Simulation summary

Crystal & Space group & System & lab value & Method & Remark & Result \\
\hline
WSe3 & P4/ncc & - & - & r2SCAN+D3(BJ) & - & lattice constant a 6.174 angstrom; unit-cell edge length c 11.99 angstrom; theoretical density 6.114 g/cm³; mean nearest-neighbor separation 2.345 angstrom; shortest W–neighbor distance in the first coordination shell 2.238 angstrom; longest W bond length in the first coordination shell 2.453 angstrom \\
Sn2Cu2Th & P4/nmm & ε_biax = -1% in the (001) plane & - & DFT (r2SCAN) & - & DOS within ~0.2 eV of EF 0.229 states/eV per atom; ΔE vs. the undeformed cell 1.394 meV atom⁻¹; average in-plane stress (σxx + σyy)/2 (tensile > 0) -1.333 GPa \\
ZnMg3O4 & P3m1 & - & - & DFT (PBE) & - & calculated lowest direct band-gap energy E_dir 2.080 eV \\
α-bismuth ferrite & - & ε_biax = +2.4% in the (0001) plane & - & DFT (PBEsol) & - & out-of-plane strain ε⊥ for the (0001) orientation -1.896 % \\
LaOBiS2 & - & 2D slab, isotropic in-plane strain of +1.6% & - & revPBE+D3(BJ) & - & calculated lowest direct band-gap energy E_dir 0.969 eV \\
Sn8S2Se3Te3 & Pmm2 & - & - & SevenNet-0 (machine-learned potential) & - & cell volume per atom 29.9 Å³ per atom \\
Sn4S5Te2Se & - & 2D slab & - & DFT (PBE) & - & calculated VBM–CBM gap 0.00 eV \\
copper monosulfide & P4_2/mmc & - & CuS (P63/mmc): formation enthalpy -53.1 kJ/mol (298 K) & WC & doubtful: it includes the strain energy of another functional's geometry & enthalpy of formation -0.16 eV atom⁻¹ \\